formula  symmetry  theory  remark  result  measured
N3Y2Zr  C2/m  the RPA on formation and cohesion (on r2SCAN's orbitals)  from hcp Zr  compound formation energy from RPA total energies -1.91 eV/atom  -
beta-zinc pyrovanadate  C2/m  the RPA on formation and cohesion (on r2SCAN's orbitals)  -  compound formation energy from RPA total energies -2.09 eV/atom  -
LaMgAg  P-62m  the RPA on formation and cohesion (on r2SCAN's orbitals)  -  compound formation energy from RPA total energies -0.23 eV/atom  -
Fe6Ga6Zr  Immm  the RPA on formation and cohesion (on r2SCAN's orbitals)  from hcp Zr  compound formation energy from RPA total energies -0.324 eV/atom  -
AlCdLa  C2/m  the RPA on formation and cohesion (on r2SCAN's orbitals)  -  compound formation energy from RPA total energies -0.438 eV/atom  -
thortveitite-type scandium pyrogermanate  -  the RPA on formation and cohesion (on r2SCAN's orbitals)  -  compound formation energy from RPA total energies -2.81 eV/atom; cohesive energy E_coh from ACFDT-RPA 5.79 eV/atom  -
C6H14N4  P21/c  the RPA on formation and cohesion (on r2SCAN's orbitals)  -  compound formation energy from RPA total energies -0.11 eV/atom; cohesive energy E_coh from ACFDT-RPA 4.04 eV/atom  -
As2Cd2Sr  P-3m1  the RPA on formation and cohesion (on r2SCAN's orbitals)  from grey As  compound formation energy from RPA total energies -0.74 eV/atom  -
Ca3P4  Fdd2  the RPA on formation and cohesion (on r2SCAN's orbitals)  -  compound formation energy from RPA total energies -1.04 eV/atom; cohesive energy E_coh from ACFDT-RPA 3.62 eV/atom  -
La2O7Pt2  Fd-3m  the RPA on formation and cohesion (on r2SCAN's orbitals)  -  compound formation energy from RPA total energies -2.04 eV/atom  -
Ti3AlN  Pm-3m  the RPA on formation and cohesion (on r2SCAN's orbitals)  from hcp Ti  compound formation energy from RPA total energies -0.936 eV/atom  -
Li2RbSb  Pmmn  the RPA on formation and cohesion (on r2SCAN's orbitals)  -  compound formation energy from RPA total energies -0.687 eV/atom  -
monoclinic ZrO2  P21/c  the RPA on formation and cohesion (on r2SCAN's orbitals)  from hcp Zr  compound formation energy from RPA total energies -3.69 eV/atom  formation enthalpy = -3.803 eV/atom (monoclinic, 298 K)
C4MgSc3  Immm  the RPA on formation and cohesion (on r2SCAN's orbitals)  -  compound formation energy from RPA total energies -0.43 eV/atom; cohesive energy E_coh from ACFDT-RPA 5.63 eV/atom  -
MnPtSb  F-43m  the RPA on formation and cohesion (on r2SCAN's orbitals)  from α-Mn  compound formation energy from RPA total energies -0.555 eV/atom  -
NaSCN (sodium thiocyanate)  Pnma  the RPA on formation and cohesion (on r2SCAN's orbitals)  -  compound formation energy from RPA total energies -0.45 eV/atom; cohesive energy E_coh from ACFDT-RPA 4.36 eV/atom  formation enthalpy = -41.73 kcal/mol, or -0.4524 eV/atom (thiocyanate, 298 K)